Simulation summary

Pd4Ni4Pt [I4/mmm, No. 139] by EAM (force field) -> average volume per atom 13.1 Å³ per atom